Calculated properties

BaAl2Ga2 (I4/mmm), periodic 1/1 multilayer
functional: GGA-PBEsol
ρ_calc: 4.890 g/cm³
average nearest-neighbour interatomic distance: 2.825 Å
lattice constant a: 4.574 Å
unit cell dimension c: 10.74 Å
avg. distance from Al to its 4 NNs: 2.656 Å
avg. distance from Ga to its 4 NNs: 2.656 Å

VAsBr, sheet, 180°-twisted bilayer with As in the hollow position
functional: DFT-LDA
remark: doubtful
work function φ: 4.4 eV

HfSTe, sheet, bilayer, parallel stacking, Te over Hf
functional: PBE+D3(BJ)
density of states within about 0.2 eV of the Fermi energy: 0.215 states/eV per atom
binding energy per unit area between the two layers: 0.378 J m-2

KLaHfSnO6 (P4/mmm), periodic 2/2 multilayer
functional: GGA-PBEsol
ΔHf: -2.8 eV per atom

K2SnGeSb2 (P3m1), periodic 1/1 multilayer
functional: PET-OMAD-S (machine-learned potential)
elastic Debye temperature θD: 183.4 K

SiGeC6 (P-4m2), periodic 1/1 multilayer
functional: GGA-PBEsol
electron band mass: 0.47 m0

TiTaNbC3 (P3m1)
functional: revPBE
density of states within about 0.4 eV of the Fermi energy: 0.314 states/eV per atom

Li2BrCl (R-3m), 4 + 4 superlattice
functional: PET-MAD-S 1.6 (machine-learned potential)
atomic volume: 19 Å^3/atom

PdPtSi2 (Pmn21), periodic 2/2 multilayer
functional: GGA-PBEsol
avg. distance from Pd to its 10 NNs: 2.651 Å

Mg2Zn2S3Se (Cm), periodic 4/4 multilayer
functional: GGA-PBE
atomic volume: 22 Å^3/atom

anatase HfO2
functional: HSE06@PBE
theoretical bandgap: 6.3 eV
experiment: HfO2 (amorphous): band gap = 5.7 eV (electron energy loss spectroscopy)

ScAlN2 (P4/mmm)
functional: GGA-PBE
electron band mass: 0.24 m0

Mn2FePdNi4 (P-4m2), periodic 1/1 multilayer
functional: MACE-MPA-0 (machine-learned potential)
atomic volume: 12 Å^3/atom

NbSiCSn (Pmn21)
functional: MACE-MPA-0 (machine-learned potential)
remark: doubtful: it relaxed to a cell whose proportions differ from the given one's by over 8%
GH: 53.51 GPa
Hill-averaged Young's modulus: 142.1 GPa
maximum zone-centre phonon frequency ω_max of the modelled cell: 700.0 1/cm
Poisson's ratio (Hill): 0.327
isotropic aggregate VP: 5.590 km/s
shear sound speed (polycrystalline): 2.833 km/s

Cu2OS (P-4m2)
functional: MS2
density of states within about 0.4 eV of the Fermi energy: 0.435 states/eV per atom

TiTaRu2 (P4/mmm)
functional: MACE-MPA-0 (machine-learned potential)
atomic volume: 15 Å^3/atom